Q: What does DD-r²SCAN give for the (F_i–Sn_Si) defect complex in quartz (SiO2) (space group P3221, no. 154) (lowest-energy configuration for each charge state) (remark: not checked against measurements)?
A: The Ω_rel at q = 0 is 33.1 Å3.

Q: What does PBE0-D3(BJ) on r²SCAN+rVV10 geometries give for the reaction Hf-O + NH3 → Hf-NH2 + H-O of one molecule with one Hf-O bond in a-Hf2Si2O5N2 (attack on Hf (linked to 5 O, 1 N) with O leaving (linked to 1 Si, 2 Hf, at 84° and 131° to the breaking bond), for one representative linkage of 2.03 Å) (remark: barely checked against measurements; a learned potential made the glass; other bonds change too; probably about 0.2 eV too low, to judge by coupled cluster on molecules; the search is unsure in glasses with a metal; includes the molecule's move from another atom, where it may react more easily; the attacked bond doesn't fully break)?
A: The activation energy relative to the molecule's lowest-energy state next to the bond is 1.71 eV.

Q: What does binary-encounter-Bethe (BEB) theory on G0W0 levels//ωB97X-D3(BJ) give for gaseous Mo(CO)5(thf) (name: pentacarbonyl(tetrahydrofuran)molybdenum) (remark: not checked against measurements)?
A: The electron-impact ionisation rate coefficient for Maxwellian electrons at kT = 2 eV is 1.6e-15 m³/s, the electron-impact ionisation rate coefficient for Maxwellian electrons at kT = 3 eV is 9e-15 m³/s, the electron-impact ionisation rate coefficient for Maxwellian electrons at kT = 5 eV is 4.7e-14 m³/s and the electron-impact ionisation rate coefficient for Maxwellian electrons at kT = 10 eV is 2.3e-13 m³/s.

Q: What does HSE give for Ga on Si's site next to interstitial H in 4H-SiC (space group P63mc) (on the quasi-cubic site of Si, net spin 1 μB at charge -1 and 0 μB at charge -2) (remark: one charge is never the lowest (negative U); the pair isn't bound at some charges; such barriers missed their lab check, and real ones can be far lower)?
A: The classical electron capture barrier at charge -1 from the configuration coordinate diagram is 0.17 eV, the Marcus barrier height for electron trapping at the defect with charge -1 is 0.21 eV and the activation barrier for capture of a hole at charge -2, Marcus model is 0.28 eV.